DFT results

Compound & Case & Method & Quadrupole coupling eQVzz/h of ⁶⁹Ga [MHz] & Net spin on the atom (in its Voronoi cell) [electrons] \\
\hline
GaN & pair made of a calcium substitutional on gallium and an iron substitutional on gallium, charge 0, spin 2, about Cs symmetry, nucleus: Ga with 4 N at 1.94 to 1.97 Å, 3.16 Å from the atom with the most spin, mean of 2 alike & r2SCAN on HSE06 geometries & 7.74 & 0.009 \\